First-principles data

Q: What does r2SCAN+rVV10//rev-vdW-DF2 give for (CH3)3CNH2(ads) → CH3C(CH2)(CH3)NH2(ads) + H(ads) on Mo(110) at a N(CH3)2 precoverage of 3.6 nm⁻² (A = 1.12 nm²) (remark: the same calculation in rev-vdW-DF2 missed its lab check on clean surfaces' barriers; the layer rearranges into a higher form than its reference, and a lower one may exist)?
A: The activation barrier from the adsorbed reactant is 0.81 eV, the energy of the transition state relative to the gas-phase reactant is 0.51 eV and the energy of the transition state less that on the clean surface, both relative to the gas is 1.34 eV.